Computed values

Crystal  Symmetry  Case  Theory  Remark  Change in relaxed cleavage energy per phosphorus atom (energy of segregation from the crystal to the cleaved surface, negative means embrittlement) [eV]  Relative shift of the relaxed separation work from the pure-crystal value [%]
Ru  P63/mmc  cleavage through a sheet of P on Ru sites in the (0001) plane, 3.95 P per nm² or 1 per 4 primitive cells of the plane, neutral cell, cut between atomic planes 2.13 Å apart  r²SCAN+rVV10 on r²SCAN geometries  the same calculation in r2SCAN missed its lab check  -1.80  -17.4